* BiMg₂AlO₆ (R3): DFT (r2SCAN) bulk modulus K 161 GPa